Calculated properties

At the PW91 level, AlBN2 (0 1 0) (space group Pmc2_1, #26) (10.0 Å thick film) (remark: doubtful: it includes the strain energy of another functional's geometry) shows a surface energy per unit area of 2.7 J m-2.

At the PBE level, SnSi2Ge3 (1 0 0) (space group I-4m2, #119) (slab thickness 4.0 Å, H-passivated) (remark: doubtful: it includes the strain energy of another functional's geometry) shows a surface energy γ relative to the bulk crystal and gas-phase H2 of 0.152 J m-2.